DFT results

| formula | case | method | remark | result |
|---|---|---|---|---|
| single Ti atom adsorbed on W(110) at a biaxial strain of −1.5% | - | PBEsol | not checked against measurements | hopping diffusion barrier E_hop along the lowest-barrier direction 0.468 eV |
| cubic diamond (C) | substitutional sodium impurity, charge -2, spin 1/2, about C3v symmetry, nucleus: C with 4 C at 1.47 to 1.56 Å and 1 Na at 2.46 Å, 1.47 Å from the atom with the most spin, mean of 3 alike | PBEsol on HSE06 geometries | not a gapped ground state in this method | ¹³C Fermi contact term a -8.99 MHz; anisotropic ¹³C HFC A_aniso (A∥ = A_iso + 2A_aniso) -0.74 MHz; ∫(ρ↑ − ρ↓) dV over the atom's Voronoi cell 0.003 electrons |
| P diffusion into the Rh(111) surface | 1.8 phosphorus atoms per square nanometre, from its most stable site on the surface to its most stable site 2.15 to 4.3 Å down | rev-vdW-DF2 + harmonic transition-state theory | not checked against measurements; the saddle leads to a state with a displaced host atom | rate constant at 200 °C expressed as log₁₀(k/s⁻¹) -28.4; rate constant at 300 °C expressed as log₁₀(k/s⁻¹) -21.3; rate constant at 400 °C expressed as log₁₀(k/s⁻¹) -16.2 |
| corundum (Al2O3) | silicon atom occupying an aluminum lattice site adjacent to a carbon atom occupying an oxygen lattice site, charge +1, spin 1, about C1 symmetry, nucleus: Al with 5 O at 1.83 to 2.03 Å and 1 C at 2.14 Å, 2.14 Å from the atom with the most spin | DD-PBE0 on HSE06 geometries | - | e²qQ/h of ²⁷Al 3.31 MHz; ∫(ρ↑ − ρ↓) dV over the atom's Voronoi cell 0.038 electrons |